Calculated properties

crystal  space group  method  result
In2SnGeBr6  No. 99  r2SCAN+rVV10  energy above hull (E_hull) 159 meV/atom; cohesive energy per atom 2.82 eV atom⁻¹; ρ 4.16 g/cc; formation energy E_f calculated with spin–orbit coupling (SOC) -0.638 eV atom⁻¹
RbY(SeO4)2  No. 147  r2SCAN  valence-band hole effective mass within the ab plane 9.9 m0; hole effective mass along c 16 m0